amorphous InGaZnO4 generated with a cooling rate of 3 K/ps, O atom (of a hydroxyl; neighbours Zn at 2.05 Å (which has 5 O), Zn at 2.08 Å (5 O), In at 2.34 Å (5 O); H at 0.973 Å; 0.97 Å from the defect) at interstitial H (charge +1; as a hydroxyl; nearest metals Zn at 2.5 Å, Zn at 2.6 Å, In at 2.7 Å, Zn at 2.9 Å and Zn at 3.0 Å) | LAK ΔSCF on r²SCAN geometries (remark: a learned potential made the glass; without the cell's charged background, about 0.2 eV higher per unit of positive charge) | O 1s BE shift vs. mean O BE of the defect-free film: 1.59 eV
MoO2Cl2 adsorbed on bare monoclinic HfO2(-111), coverage 0.76 per nm², intact | r²SCAN+rVV10 (remark: not checked against measurements) | Ead (negative values indicate attraction to the surface): -3.07 eV
α-cristobalite SiO2(101) with a single-silanol density of 4.9 nm⁻², band of the antisymmetric N-C stretch of CH3 bonded to N (mixed with the skeletal bend at Si bonded to C, two N and O; the higher in wavenumber of 2 such; one mode per cell) at the reacting site after the step O-H* + SiMe2(NMe2)2 → O-SiMe(NMe2)2* + CH4, in-plane cell area of 1.6 nm² | PBEsol (remark: not checked against measurements; the product may have lower forms) | IR intensity per cell with the field normal to the surface: 15 km/mol
(110) face of bare molybdenum, ordered monolayer of the thiol C18H38S (R-SH → RS* + ½ H2, R = octadecyl), packing density 4.77 molecules/nm², 1 per supercell | rev-vdW-DF2 (remark: this kind of calculation missed its lab check; such tilts were far too large) | angle between the chain axis and the surface normal: 34 deg
Si(110) with H termination away from the reaction site, reaction BCl3(g) → BCl2* + Cl* (dissociative adsorption) at two top atoms that surface each other across a trough (bare Si and bare Si), A = 1.25 nm² per surface cell | r²SCAN+rVV10 | B-Si internuclear distance across the new bond in the optimized product structure: 2.03 Å | Cl-Si internuclear distance across the new bond in the optimized product structure: 2.10 Å
bare Cu(111), reaction acetone → C3H5O* + H* (by C-H scission), 0.88 nm² cell | r²SCAN+rVV10 | dTS(C–H) of the bond cleaved in the reaction: 1.69 Å | minimum possible magnitude of the transition state's imaginary frequency: 969 cm^-1 | ZPE correction to the transition-state energy, relative to the separated reactants: -0.18 eV
NHN* → NH* + N* on TiN(100) (N/Ti-terminated) | r²SCAN+rVV10//rev-vdW-DF2 (remark: the same calculation in rev-vdW-DF2 missed its lab check; a much lower path may exist) | barrier height from the adsorbed reactant to the transition state: 1.97 eV
Pca2₁ Hf0.5Zr0.5O2 with 6.25% Sc on cation sites, compensated by vacancies on 1.56% of O sites, uniform switching through the tetragonal structure, (111) film, ε_biax = +3%, one quasirandom Hf15Zr15Sc2O63 cell | r²SCAN+rVV10 | average volume per cation in the transition-state structure: 34.32 Å^3 | theoretical band-gap energy (at the transition state): 4.15 eV
Al-doped stepped Ir(211) (one dopant atom on the Ir site 4.6 Å below the surface) | RPBE on rescaled rev-vdW-DF2 geometries (remark: the same calculation in rev-vdW-DF2 missed its lab check on pure metals) | substitution energy E_sub (Al on the Ir site, elemental solid reference states): -1.31 eV
Rh in Fm-3m, adsorbed atomic O on the (111) surface, unreconstructed, with the A step (close-packed, with a square microfacet), on the vicinal (557) surface with terraces 13.1 Å wide, one O per 8.0 Å of step | r²SCAN+rVV10 on rescaled PBEsol geometries (remark: not checked against measurements; run without spin, though the metal is nearly magnetic) | step binding energy (most stable step site vs. most stable terrace site, positive if the step is favored): 0.15 eV | change in step line energy upon O segregation from the terrace to the step edge: -19 meV/Å | log₁₀ of the step/terrace Boltzmann population ratio per site at 25 °C (lowest-energy site of each, dilute limit): 2.6 | log₁₀ of the step/terrace Boltzmann population ratio per site at 200 °C (lowest-energy site of each, dilute limit): 1.6 | log₁₀ of the step/terrace Boltzmann population ratio per site at 400 °C (lowest-energy site of each, dilute limit): 1.1
an intermediate of the gas-phase ligand exchange Rh(CH2CHCH2)3 + AlH(CH3)2 → RhH(CH2CHCH2)2 + Al(CH2CHCH2)(CH3)2, singlet, with both the old and the new bonds | ωB97X-D3(BJ) | relative entropy at 298 K and 1 bar (vs. separated reactants): -185.1 J/(mol K) | length of the additional Rh-Al bond between the two reactants: 3.01 Å | Rh–Al Mayer BO (additional inter-reactant bond): 0.17 | Hirshfeld fragment charge (first reactant): 0.17 e
cubic carborundum in F-43m, substitutional N solute on the C site at a coherent (111) twin boundary, rotation twin, q = +1 | PBEsol on r²SCAN geometries (remark: not checked against measurements) | dopant segregation energy at the site closest to the fault plane, taken from the side of the polar fault with the lower dopant energy, negative values meaning segregation is favored: 0.041 eV | dopant segregation energy at the most favorable site near the fault, taken from the side of the polar fault with the lower dopant energy, negative values meaning segregation is favored: 0.015 eV